H3PO4-induced splitting of Ti(OH)3-OTi(OH)3 (TiO2 model cluster) at its Ti–O bond under aqueous conditions, no extra explicit H2O, [etchant] = 1 M, pathway where the new group coordinates to the metal first
functional: ωB97M-V/C-PCM//B3LYP-D4
remark: this method missed its lab check; includes the metal's uptake of water; the metal may hold too few waters; forms with a further bridge, which can be much lower, were left out
Gibbs free energy of the reactant complex relative to the separated reactants at 25 °C: -6.4 kJ/mol
Gibbs free energy of the first transition state (Ti-O bond formation) relative to the separated reactants at 25 °C: -12.9 kJ/mol
free energy of intermediate 1 (bond not yet cleaved, new ligand other than water bound to the metal) at 25 °C with respect to the separated reactants: -19.6 kJ/mol
ΔG‡(TS2) with respect to the separated reactants for Ti–O bond formation at 25 °C: -25.8 kJ/mol
G(INT2) − G(separated reactants) at 25 °C (bond intact, new non-aqua ligand on the metal): -33.1 kJ/mol
ΔG(TS3, Ti–O cleavage) vs. separated reactants at 25 °C: 20.9 kJ/mol

bare MgO(100) slab, etch step NF3(g) → F (on 1 Mg) + NF2 (on 3 Mg and 1 O), with the surface's O-Mg and Mg-O parted (NF3 breaking its N-F bond), 1.41 nm² supercell
functional: HSE06-D3(BJ)//r2SCAN+rVV10
calculated electronic gap of the starting thin slab model, counting surface states: 4.86 eV
energy of the highest occupied state of the initial slab, referenced to vacuum: -6.12 eV
vacuum-referenced lowest unoccupied eigenvalue of the slab prior to the step: -1.26 eV
calculated thin-slab energy gap at the reaction saddle point, taking surface states into account: 2.96 eV
calculated band gap of the thin slab with adsorbed products, including surface states: 4.56 eV